GaIn3Ir4B2 in C2 by r²SCAN -> density 12.99 g/cm³, cohesive energy 5.37 eV/atom, states at Fermi level 0.306 per eV per atom
Al5Ga2Zn2V3 in I4/mmm by r²SCAN -> density 5.35 g/cm³, energy above competing phases 34 meV/atom, cohesive energy 3.62 eV/atom, states at Fermi level 0.27 per eV per atom
ordered Ba0.5Sr0.5Pt2 in F-43m by PBE -> density 13.23 g/cm³, energy above competing phases 13 meV/atom, cohesive energy 5.07 eV/atom, states at Fermi level 0.73 per eV per atom
ZnNi2La2 in C2/c by r²SCAN -> density 7.51 g/cm³, energy above competing phases -2 meV/atom, cohesive energy 4.05 eV/atom, states at Fermi level 0.66 per eV per atom